At the rev-vdW-DF2 level, trigonal TaNbSe2Te2 (#156) shows an energy of formation of -0.58 eV per atom.
At the GGA-PBE level, trigonal GaAlNAs (#156) (+2% biaxial strain in the (0001) plane, other dimensions held) shows a calculated band gap of 0.00 eV.